LDA gives Ag4Al [C2/m] (on the lattice of Ag4In) a density of states N(E) averaged over approximately E_F ± 0.2 eV of 0.284 states/eV per atom.

r²SCAN gives ordered Sn0.25Si0.25Ge0.5 [R3m] (at 1 GPa) a density of states N(E) averaged over approximately E_F ± 0.2 eV of 0.020 states/eV per atom.